Computed values

- InGaZnO4 quenched into the amorphous state at 3 K ps⁻¹, O atom (bonded to 2 In, 1 Ga and 1 Zn; 3.83 Å from the defect) at interstitial H (charge -1; as a hydroxyl; nearest metals Zn at 2.5 Å, Zn at 2.6 Å, Ga at 2.7 Å, Zn at 2.8 Å and Ga at 3.2 Å): r2SCAN (remark: such values missed their lab check; a learned potential made the glass; metals trap two of the electrons, and in HSE06 such forms are almost never as stable as charge +1; includes a lasting rearrangement of the glass; the sign means little, as η is near 1) quadrupole coupling C_Q of ¹⁷O 3.67 MHz, field-gradient asymmetry η 0.94
- amorphous multicomponent oxide with In, Ga and Zn cations in a mole ratio of 2:1:1, O atom (bonded to 2 In and 1 Ga; 3.87 Å from the defect) at an O vacancy (charge 0; the missing O was bonded to 2 In and 2 Zn; nearest metals In at 1.3 Å, In at 1.8 Å, Zn at 2.3 Å, Zn at 2.7 Å and Ga at 3.5 Å): HSE06 on r²SCAN geometries (remark: such values missed their lab check; a learned potential made the glass; includes a lasting rearrangement of the glass) quadrupole coupling C_Q of ¹⁷O 6.03 MHz